Simulation summary

[HSE] V2Ca2O7 (space group No. 12), (110) surface plane, thickness t = 11.2 Å: mean distance to the nearest neighbour = 1.796 Å, distance between the film's outermost nuclei = 10.13 Å, shortest distance between two atoms = 1.660 Å
[mBEEF] BiIn2Ni6Sb (space group No. 187), neutral interstitial C atom, 30 atoms per supercell, pure elements as reference (remark: doubtful: it includes the strain energy of another functional's geometry): formation energy = 1.11 eV
[GAM] TaO2F (space group No. 74), Hf atom occupying a Ta lattice site, 1 in every 8 substituted (remark: doubtful: it includes the strain energy of another functional's geometry): substitution energy = 0.28 eV
[GGA-PBEsol] Ba3SrTa4Ir4 (space group I4mm): formation energy = -0.25 eV per atom
[r2SCAN+SOC] SnGa2La2 (space group No. 127), Al atom occupying a Sn lattice site, 1 in every 6 substituted (remark: doubtful: it includes the strain energy of another functional's geometry): substitution energy = 0.63 eV
[MACE-MPA-0 (machine-learned potential)] Cu3Ni4 (space group No. 139): volume = 11.4 Å³ per atom
[GGA-PBEsol] AgPt4 (space group No. 166), (10-11) surface plane, thickness t = 9.5 Å: work function = 5.42 eV
[r²SCAN] Sc5Co2Ag (space group Fmmm): density of states within about 0.4 eV of the Fermi level = 0.947 states/eV per atom